- ordered Sn0.1Ge0.3Si0.6 [I-4m2, tetragonal]: LDA Hill shear modulus 57.99 GPa, E_VRH 141.2 GPa, single-crystal elastic constant C11 169.0 GPa, single-crystal elastic constant C12 26.82 GPa, single-crystal elastic constant C13 54.11 GPa
- GaB4P4Sb [I-4, tetragonal]: PET-OMat-S (machine-learned potential) Hill shear modulus 99.06 GPa, E_VRH 233.9 GPa, single-crystal elastic constant C11 238.6 GPa, single-crystal elastic constant C12 53.66 GPa, single-crystal elastic constant C13 71.43 GPa, single-crystal elastic constant C33 228.7 GPa
- HgSiS [Pmn21, orthorhombic]: HSE06 (remark: doubtful: it relaxed to a cell whose proportions differ from the given one's by over 8%) Hill shear modulus 10.91 GPa, E_VRH 26.89 GPa, ν_VRH 0.233, polycrystalline longitudinal sound velocity 2.289 km s⁻¹, S-wave velocity of the polycrystalline material 1.351 km s⁻¹, elastic-constant Debye temperature TD 154.2 K
- Ni2In [Fd-3m, cubic]: MACE-MPA-0 (machine-learned potential) Hill shear modulus 37.59 GPa, E_VRH 102.0 GPa, single-crystal elastic constant C11 158.4 GPa, single-crystal elastic constant C12 99.03 GPa, single-crystal elastic constant C44 44.00 GPa, ν_VRH 0.357
- Ta3In [P4/mmm]: PET-MAD-S 1.6 (machine-learned potential) Hill shear modulus 60.80 GPa, E_VRH 159.7 GPa, single-crystal elastic constant C11 186.6 GPa, single-crystal elastic constant C12 112.2 GPa, single-crystal elastic constant C13 120.2 GPa, single-crystal elastic constant C33 212.2 GPa
- Ti3Mo2Co [P4/mmm, tetragonal]: PET-OMat-S (machine-learned potential) Hill shear modulus 31.20 GPa, E_VRH 88.13 GPa, single-crystal elastic constant C11 221.7 GPa, single-crystal elastic constant C12 153.7 GPa, single-crystal elastic constant C13 128.3 GPa, single-crystal elastic constant C33 239.8 GPa
- ordered MnAlSi0.5Ge0.5 [Imma, orthorhombic]: SevenNet-l3i5 (machine-learned potential) Hill shear modulus 38.61 GPa, E_VRH 106.3 GPa, maximum zone-centre vibrational frequency of the computational cell 393.4 1/cm, alloy formation enthalpy from the P4/nmm parent compounds MnAlGe and MnAlSi 3.748 meV/atom, ν_VRH 0.377, polycrystalline longitudinal sound velocity 6.204 km s⁻¹
- RbZnAs [P63/mmc]: PBEsol Hill shear modulus 23.88 GPa, E_VRH 58.31 GPa, single-crystal elastic constant C11 98.39 GPa, single-crystal elastic constant C12 29.49 GPa, single-crystal elastic constant C13 9.50 GPa
- ordered ZnSe0.25Te0.75 [Cmmm, orthorhombic]: PET-OMat-S (machine-learned potential) Hill shear modulus 26.06 GPa, E_VRH 66.78 GPa, ν_VRH 0.281, polycrystalline longitudinal sound velocity 3.631 km s⁻¹, S-wave velocity of the polycrystalline material 2.003 km s⁻¹, elastic-constant Debye temperature TD 233.3 K
- Ti3Pt2Si [P4/mmm, tetragonal]: PET-OMat-S (machine-learned potential) Hill shear modulus 71.44 GPa, E_VRH 187.6 GPa, single-crystal elastic constant C11 296.6 GPa, single-crystal elastic constant C12 85.81 GPa, single-crystal elastic constant C13 117.8 GPa, single-crystal elastic constant C33 265.6 GPa
- NiLiZn5 [P4/mmm, tetragonal]: MACE-MPA-0 (machine-learned potential) Hill shear modulus 22.38 GPa, E_VRH 61.01 GPa, single-crystal elastic constant C11 139.0 GPa, single-crystal elastic constant C12 12.26 GPa, single-crystal elastic constant C13 66.69 GPa, single-crystal elastic constant C33 100.8 GPa
- CuHg2GaTe2S2 [C2, monoclinic]: PBEsol Hill shear modulus 20.15 GPa, E_VRH 54.04 GPa, maximum zone-centre vibrational frequency of the computational cell 307.7 1/cm, alloy formation enthalpy from the I-42m parent compounds CuHg2GaTe4 and CuHg2GaS4 18.70 meV/atom, ν_VRH 0.341, polycrystalline longitudinal sound velocity 3.481 km s⁻¹